Computed values

HSE06 hybrid DFT run on Hf3VZn8 [Cm], Ga_Zn (site 2 of 4), 1 in every 24 substituted finished: density of states within about 0.4 eV of the Fermi energy = 0.348 states/eV per atom, DOS spin polarization near EF = -5.06 %, cell spin magnetic moment = 3.763 μ_B, max. atomic spin moment ms = 2.841 μ_B
BEEF-vdW run on Ag2CuSiS4 [I-4] finished: density of states within about 0.4 eV of the Fermi energy = 0.617 states/eV per atom
HISS run on Ni2AgIn [P-6m2], Zn_In (9-fold site), 1 in every 9 substituted finished: density of states within about 0.4 eV of the Fermi energy = 0.396 states/eV per atom
r2SCAN+rVV10 run on Pt2In3 [P-3m1], Ta_In (6-fold site), 1 in every 18 substituted finished: density of states within about 0.4 eV of the Fermi energy = 0.283 states/eV per atom
r2SCAN meta-GGA run on Y4ZnGa3 [Pmm2], Sn_Ga (site 3 of 3), 1 in every 12 substituted finished: density of states within about 0.4 eV of the Fermi energy = 0.800 states/eV per atom
HSE06 hybrid DFT run on SnSi4CGe4 [I-4m2], Si_C^0, 50-site supercell finished: density of states within about 0.4 eV of the Fermi energy = 0.103 states/eV per atom
HSE06 hybrid DFT run on V7Ni [I4/mmm], Cu substituting for Ni, 1 in 4 finished: density of states within about 0.4 eV of the Fermi energy = 0.768 states/eV per atom
r2SCAN meta-GGA run on FeIrGa [P-62m], neutral Ir-on-Ga antisite, 27-atom cell finished: density of states within about 0.4 eV of the Fermi energy = 0.479 states/eV per atom, DOS spin polarization near EF = -22.40 %, cell spin magnetic moment = 30.71 μ_B, max. atomic spin moment ms = 3.294 μ_B
MS-B86bl run on Ba4CaZn [P4/mmm] finished: density of states within about 0.4 eV of the Fermi energy = 1.348 states/eV per atom
HSE12s run on Y2ZnAl [P4/mmm] finished: density of states within about 0.4 eV of the Fermi energy = 0.493 states/eV per atom
DFT (PBEsol) run on ZrTiW2Si8 [C222], V_W^0, 24-site supercell finished: density of states within about 0.4 eV of the Fermi energy = 0.306 states/eV per atom
DFT (PBEsol) run on ScRh6As4 [P-6m2], Si_As (9-fold site), 1 in every 12 substituted finished: density of states within about 0.4 eV of the Fermi energy = 0.525 states/eV per atom